First-principles data

Calculations on RuUB4 (Cmmm, no. 65) with HSE06 (remark: doubtful: it includes the strain energy of another functional's geometry) yield a formation energy from the elements of -0.64 eV/atom.